DFT results

| Crystal | Space group | System | Theory | Remark | Result |
|---|---|---|---|---|---|
| GaSn7Si6Ge10 | P1, no. 1 | pair in the middle configuration | HSE06 hybrid DFT | doubtful: it includes the strain energy of another functional's geometry | pair interaction energy E_int (negative values indicate attraction) 0.140 eV |
| Y4AgAl3 | P4/mmm, no. 123 | (110) face, t_film = 7.5 Å | HSE06 hybrid DFT | doubtful: it includes the strain energy of another functional's geometry | E_surf 1.2 J m⁻² |
| Ta7NbN8 | P-6m2 | - | PET-OMat-S (machine-learned potential) | - | Voigt–Reuss–Hill shear modulus 178.6 GPa; Hill-averaged Young's modulus 457.4 GPa; max. Γ phonon freq. (computed cell) 633.7 cm-1; ΔH_mix relative to NbN (P63/mmc) and TaN (P63/mmc) -3.779 meV per atom; ν_VRH 0.281; longitudinal wave speed cL in a polycrystal 6.427 km/s |
| Ti2CrSi2 | P4/mbm, no. 127 | - | r2SCAN meta-GGA | - | formation enthalpy -0.6 eV per atom |
| Ge6Si3C | Cm, no. 8 | - | r2SCAN meta-GGA | - | density of states within about 0.4 eV of the Fermi energy 0.051 states/eV per atom |
| TiNiSi2 | P4/nmm | - | DFT-LDA | - | theoretical band gap 0.0 eV |
| Ba5SbP2 | Fmmm, no. 69 | As dopant on a P site, on 1 of 8 sublattice sites | r2SCAN meta-GGA | - | substitution energy -0.2 eV |
| Zr3SiO | Cmcm, no. 63 | - | r2SCAN meta-GGA | - | cell volume per atom 16 Å3/atom |
| Ir12Ni3Ru | Immm, no. 71 | - | N12 | doubtful: it includes the strain energy of another functional's geometry | ΔH_mix relative to Ir3Ni (I4/mmm) and Ir3Ru (I4/mmm) 5.706 meV per atom |
| Sr5Ag2Zn | Fmmm | Y substituting for Sr (9-fold site), 1 in 20 | TM | doubtful: it includes the strain energy of another functional's geometry | substitution energy 0.4 eV |
| In6ReO12 | R-3, no. 148 | neutral vacant O site (3-fold site), supercell of 38 atoms | DFT-LDA | doubtful: the moment doesn't fit the electron count, so bands are partly filled on this k-mesh | theoretical largest spacing between adjacent energy levels near the Fermi level 1.371 eV; theoretical HOMO-LUMO gap 0.000 eV |
| Ge2TeS2 | Cc | Sn substituting for Ge (4-fold site), 1 in 12 | r2SCAN meta-GGA | - | substitution energy -0.1 eV |